First-principles data

We ran r²SCAN on amorphous SiO2/largely crystalline HfO2 with an oxide layer of 50% Ce and 50% Ti (remark: a learned potential made the glass) and found that its threshold voltage shift ΔVth is -0.348 V, its thickness increase is 2.732 Å and its formation energy per cation from the crystalline oxide is 0.350 eV.
When amorphous SiO2/largely crystalline HfO2 with an oxide layer of Gd, at 10.9×10¹⁴ cations/cm² is calculated with r²SCAN (remark: a learned potential made the glass; this method failed its lab check), the threshold voltage shift ΔVth is -0.701 V, the thickness increase is 3.941 Å and the formation energy per cation from the crystalline oxide is -0.099 eV.
When amorphous SiO2/largely crystalline HfO2 with an oxide layer of 75% Pb and 25% Ce is calculated with r²SCAN (remark: a learned potential made the glass), the threshold voltage shift ΔVth is -0.707 V, the thickness increase is 3.111 Å and the formation energy per cation from the crystalline oxide is -0.170 eV.
When amorphous SiO₂/predominantly crystalline HfO₂ with an oxide layer of 50% barium and 50% tantalum is calculated with r²SCAN (remark: a learned potential made the glass), the threshold voltage shift ΔVth is -0.731 V, the thickness increase is 3.189 Å and the formation energy per cation from the crystalline oxide is -0.919 eV.